compound; system; functional; remark; monolayer thickness d between the uppermost atoms of the uncoated substrate and of the molecules, neglecting H [angstrom]
clean cobalt (0001) surface; ordered monolayer of the thiol C8H18S (R-SH → RS* + ½ H2, R = octyl), areal density 5.44 nm⁻², 2-molecule supercell; rev-vdW-DF2; this kind of calculation missed its lab check; 11.3
clean copper (100) surface; ordered monolayer of the thiol C6H6S (R-SH → RS* + ½ H2, R = phenyl), areal density 4.51 nm⁻², 2-molecule supercell; rev-vdW-DF2; "this kind of calculation missed its lab check; without the metal adatoms that real thiolates bind"; 5.9
silanol-terminated (101) alpha-cristobalite SiO2 with 4.9 Q³ Si-OH sites per nm²; ordered monolayer of the silanetriol C12H28O3Si (O-H* + R-Si(OH)3 → O-Si(OH)2R* + H2O, R = dodecyl), areal density 2.45 nm⁻², 1-molecule supercell; rev-vdW-DF2; "this kind of calculation missed its lab check; the silanes aren't cross-linked"; 8.5
bare monoclinic ZrO2(-111); ordered monolayer of the carboxylic acid C13H26O2 (R-COOH → RCOO* + H*, R = dodecyl, H* on a surface anion), 2.25 molecules per nm², 1 per cell; rev-vdW-DF2; this kind of calculation missed its lab check; 7.3
bare anatase TiO2(101); ordered monolayer of the thiol C11H22S (R-SH → RS* + H*, R = undec-10-enyl, H* on a surface anion), 2.58 molecules per nm², 1 per cell; rev-vdW-DF2; "this kind of calculation missed its lab check; protons moved, so the layer isn't quite the equation's product"; 8.4
bare (100) surface of TiN; ordered monolayer of the phosphonic acid C8H19O3P (R-PO(OH)2 → RPO3H* + ½ H2, R = octyl), areal density 3.74 nm⁻², 1-molecule supercell; rev-vdW-DF2; this kind of calculation missed its lab check; 9.6
clean α-Al2O3(0001) surface; ordered monolayer of the carboxylic acid C13H23F3O2 (R-COOH → RCOO* + H*, R = 12,12,12-trifluorododecyl, H* on a surface anion), areal density 3.41 nm⁻², 2-molecule supercell; rev-vdW-DF2; this kind of calculation missed its lab check; 13.6
clean gold (111) surface; ordered monolayer of the thiol C7H8S (R-SH → RS* + ½ H2, R = benzyl), areal density 4.58 nm⁻², 2-molecule supercell; rev-vdW-DF2; "this kind of calculation missed its lab check; without the metal adatoms that real thiolates bind; without the herringbone reconstruction"; 7.2
bare wurtzite ZnO(10-10); ordered monolayer of the phosphonic acid C12H27O3P (R-PO(OH)2 → RPO3H* + H*, R = dodecyl, H* on a surface anion), areal density 2.98 nm⁻², 1-molecule supercell; rev-vdW-DF2; "this kind of calculation missed its lab check; protons moved, so the layer isn't quite the equation's product"; 11.6
clean monoclinic WO3(001); ordered monolayer of the carboxylic acid C13H10O2 (R-COOH → RCOO* + H*, R = biphenyl-4-yl, H* on a surface anion), areal density 1.84 nm⁻², 1-molecule supercell; rev-vdW-DF2; "this kind of calculation missed its lab check; protons moved, so the layer isn't quite the equation's product"; 4.9
clean tungsten (110) surface; ordered monolayer of the thiol C11H24S (R-SH → RS* + ½ H2, R = undecyl), areal density 4.04 nm⁻², 2-molecule supercell; rev-vdW-DF2; this kind of calculation missed its lab check; 12.6
clean silver (111) surface; ordered monolayer of the carboxylic acid C5H10O2 (R-COOH → RCOO* + ½ H2, R = butyl), areal density 4.63 nm⁻², 1-molecule supercell; rev-vdW-DF2; this kind of calculation missed its lab check; 6.8
clean molybdenum (110) surface; ordered monolayer of the thiol C12H23F3S (R-SH → RS* + ½ H2, R = 12,12,12-trifluorododecyl), areal density 4.77 nm⁻², 1-molecule supercell; rev-vdW-DF2; this kind of calculation missed its lab check; 16.2
bare Ru(0001); ordered monolayer of the carboxylic acid C12H24O2 (R-COOH → RCOO* + ½ H2, R = undecyl), 4.54 molecules per nm², 2 per cell; rev-vdW-DF2; this kind of calculation missed its lab check; 13.8
bare Cu2O(111); ordered monolayer of the thiol C6H5F9S (R-SH → RS* + H*, R = 1H,1H,2H,2H-perfluorohexyl, H* on a surface anion), 1.61 molecules per nm², 1 per cell; rev-vdW-DF2; "this kind of calculation missed its lab check; a non-stoichiometric surface may be more stable; includes a rearrangement of the surface"; 4.7
clean monoclinic HfO2(-111); ordered monolayer of the thiol C11H22S (R-SH → RS* + H*, R = undec-10-enyl, H* on a surface anion), areal density 2.29 nm⁻², 1-molecule supercell; rev-vdW-DF2; this kind of calculation missed its lab check; 6.3
clean tantalum (110) surface; ordered monolayer of the phosphonic acid C12H27O3P (R-PO(OH)2 → RPO3H* + ½ H2, R = dodecyl), areal density 3.72 nm⁻², 2-molecule supercell; rev-vdW-DF2; this kind of calculation missed its lab check; 13.4
H-terminated Si(111) (one H per surface Si atom); ordered monolayer of the alkene C13H26 (Si-H* + R-CH=CH2 → Si-CH2CH2R*, R = undecyl), areal density 3.91 nm⁻², 2-molecule supercell; rev-vdW-DF2; this kind of calculation missed its lab check; 12.3
H:Ge(100)-(2×1) with one Ge–H bond per dimer atom; ordered monolayer of the alkene C8H8 (Ge-H* + R-CH=CH2 → Ge-CH2CH2R*, R = phenyl), areal density 3.13 nm⁻², 2-molecule supercell; rev-vdW-DF2; this kind of calculation missed its lab check; 5.9
4H-SiC(0001), with one OH on each top Si atom; ordered monolayer of the silanetriol C8H20O3Si (O-H* + R-Si(OH)3 → O-Si(OH)2R* + H2O, R = octyl), areal density 3.49 nm⁻², 2-molecule supercell; rev-vdW-DF2; "this kind of calculation missed its lab check; on the hexagonally stacked one of this polytype's two terraces; the silanes aren't cross-linked"; 9.7